[DFT (PBEsol)] 15R-SiC [R3m]: electron band mass = 0.35 m_e; vs experiment: electron mass 1 m_e (15R)
[DFT (PBE)] As1 Na2 O6 Ta1 [R-3]: electron band mass = 0.44 m_e
[DFT-LDA] Hf1 Mg1 O3 [P4mm], on the lattice of MgTiO3: electron band mass = 0.38 m_e
[revPBE] Ag1 Au2 La3 O6 [C2/m] (remark: doubtful): electron band mass = 0.78 m_e
[DFT-LDA] NaLi3H4 [Pmmm], -0.75% biaxial strain in the (100) plane: electron band mass = 0.35 m_e
[revPBE+D3(BJ)] O2 Sn1 Zn1 [P4mm] (remark: doubtful): electron band mass = 0.32 m_e
[GLLB-SC] β-quartz BeF2: electron band mass = 0.73 m_e
[DFT (PBE)] ordered Ti0.25Zr0.75O2 [I4/mmm], on the lattice of HfZr3O8 (remark: doubtful): electron band mass = 1.83 m_e